{"compound": "PdRh₅Y₆", "space_group": "Cmmm", "system": "(010)-oriented surface, 7.2 Å film", "method": "DFT-PBEsol", "remark": "doubtful", "density of states within about 0.2 eV of the Fermi level [states/eV per atom]": 0.565}
{"compound": "SnLiBr₃", "system": "free-standing 2D crystal", "method": "HSE03", "electron affinity [eV]": 3.48}
{"compound": "PuH₃", "space_group": "P3̄m1", "system": "Y_{Pu}, 1 in 12", "method": "DFT-r2SCAN", "remark": "doubtful: it includes the strain energy of another functional's geometry", "substitution energy [eV]": -0.28}
{"compound": "SnCoNa₂O₄", "space_group": "P2/m", "method": "GW (G₀W₀@HSE06)", "theoretical widest gap near the Fermi level [eV]": 3.464, "theoretical gap between filled and empty levels [eV]": 3.464}